DFT results

| formula | space group | case | functional | remark | result |
|---|---|---|---|---|---|
| SnGe3Se8 | C2 | I substituting for Se (site 4 of 4), 1 in 24 | HSE06 | - | substitution energy 1.21 eV |
| ZrRh3Zn2 | P-3m1 | - | PET-MAD-S 1.6 (machine-learned potential) | - | Voigt–Reuss–Hill shear modulus 73.15 GPa; isotropic Young's modulus in the Voigt–Reuss–Hill (VRH) scheme 192.8 GPa; elastic stiffness c11 284.2 GPa; elastic stiffness c12 130.9 GPa; elastic stiffness c13 117.0 GPa; elastic stiffness c33 290.4 GPa |
| Tl2MnSnCl6 | R-3 | (11-20) surface, 11.1 Å film | LDA | not the ground state | largest local magnetic moment (spin contribution) 4.676 μB |
| ordered Ge0.125Si0.875 | P-4m2 | - | r2SCAN | - | cell parameter a 3.870 Å; unit-cell edge length c 21.84 Å |
| Ba2IrCu | R3m | - | HSE12 | - | electronic DOS in a window of about ±0.4 eV centered on the Fermi energy 0.490 states/eV per atom |
| Tm2Au2In | P4/mbm | - | PBEsol | - | electronic DOS in a window of about ±0.2 eV centered on the Fermi energy 3.959 states/eV per atom; spin polarization around the Fermi energy -86.43 %; largest local magnetic moment (spin contribution) 1.323 μB |
| Ba7Al13 | P-3m1 | Ga substituting for Al (6-fold site), 1 in 26 | LDA | - | electronic DOS in a window of about ±0.4 eV centered on the Fermi energy 0.484 states/eV per atom |
| Mg2SiO4 | P-3m1 | Ni atom occupying a Si lattice site, 1 in 6 | r²SCAN+rVV10 | - | net spin magnetic moment per cell 4 μB; largest local magnetic moment (spin contribution) 1.964 μB |
| Cu8In3Sn | Cm | neutral In vacancy (next to 12 Cu and 4 In), 36-atom cell | HSE06 | - | electronic DOS in a window of about ±0.4 eV centered on the Fermi energy 0.240 states/eV per atom |
| BiSbTe3 | Pmn21 | sheet, 1 layer | TM | doubtful: it includes the strain energy of another functional's geometry | heat of formation -0.10 eV/atom |
| BaSrIn4P4 | P2/m | - | r2SCAN | - | bulk modulus K 55 GPa |
| La2Cd3Ga2 | C2/m | - | PBEsol | - | average volume per atom 23.7 Å3/atom |
| Ti3TaC2 | R-3m | Ge substituting for C (next to 6 Ti), 1 in 8 | r2SCAN | - | cell parameter a 6.303 Å; unit-cell edge length c 14.55 Å; average distance from the dopant site to its 6 nearest neighbors 2.370 Å; volume change per atom 4.009 % |
| MgCdSSe | Pmc21 | (010) surface, 14.4 Å film | HSE06 | - | calculated lowest direct band-gap energy E_dir 2.742 eV |
| Ta2MoCo9 | P-3m1 | neutral Co vacancy (next to 8 Co, 1 Mo and 3 Ta), 36-atom cell | TM | - | electronic DOS in a window of about ±0.4 eV centered on the Fermi energy 0.866 states/eV per atom |
| Mg2Cd3ZnTe6 | Cm | - | HSE06 | - | calculated maximum gap around the Fermi energy 2.059 eV; calculated highest occupied to lowest unoccupied eigenvalue gap 2.059 eV |
| perovskite CuSeO3 | Pnma | Te substituting for Se, 25% Te | PBEsol+D3(BJ) | - | net spin magnetic moment per cell 4 μB; largest local magnetic moment (spin contribution) 0.591 μB |
| AuBi | Fddd | (010) surface, 9.1 Å film | PBEsol | doubtful | electronic DOS in a window of about ±0.2 eV centered on the Fermi energy 0.489 states/eV per atom |
| K2NaCuF6 | Fm-3m | - | HLE17 | - | largest local magnetic moment (spin contribution) 0.995 μB |
| TiV2C2 | - | thin (11-20)-oriented layer, about 7 Å thick (on the ordered crystal's own axes), with Cr for the outermost Ti | r2SCAN | - | magnetic moment 0.41 μB per atom |
| delta′-Ti2N | I41/amd | Cd atom occupying a Ti lattice site, 1 in 20 | PET-MAD-S 1.6 (machine-learned potential) | - | substitution energy 3.41 eV |
| ScV4Al8 | I4/mmm | - | WC | - | electronic DOS in a window of about ±0.4 eV centered on the Fermi energy 0.705 states/eV per atom |
| Zr4C3O | Cmmm | P atom occupying an O lattice site, 1 in 4 | WC | - | electronic DOS in a window of about ±0.4 eV centered on the Fermi energy 0.258 states/eV per atom |
| Ti3W3Al2C4 | P3m1 | neutral C vacancy (site 4 of 4), 48-atom cell, from the pure elements | PET-OMat-S (machine-learned potential) | - | energy of formation 2.13 eV |
| In5GaN6 | R3 | P substituting for N (site 4 of 4), 1 in 12 | HSE06 | - | calculated maximum gap around the Fermi energy 0.586 eV; calculated highest occupied to lowest unoccupied eigenvalue gap 0.586 eV |
| Hf8C3N2 | C2/m | neutral Hf vacancy (next to 3 C and 1 N), 26-atom cell, from the pure elements | r²SCAN+SOC | doubtful: it includes the strain energy of another functional's geometry | energy of formation 4.98 eV |
| ZnSeF | C2 | (100) surface, 13.6 Å film | r²SCAN+D3(BJ)-ATM | - | E_vac − E_VBM 5.88 eV |
| Fe3Ga2 | R-3m | (10-11) surface, 13.5 Å film | PBEsol | - | E_vac − EF 4.30 eV |
| double perovskite Cs2NaSbCl6 | - | neutral Li in an interstitial position, 30-atom cell | r2SCAN | - | net spin magnetic moment per cell 1 μB; largest local magnetic moment (spin contribution) 0.353 μB |
| Sc6WSb2 | P31m | Y atom occupying a Sc lattice site (11-fold site), 1 in 18 | vdW-DF-cx | doubtful: it includes the strain energy of another functional's geometry | substitution energy -0.20 eV |
| BeZnS2 | I-42d | - | PBEsol | - | electron band mass 0.39 m₀ |
| HfZrTiTe6 | Cm | - | r²SCAN+D3(BJ) | - | heat of formation -0.95 eV/atom |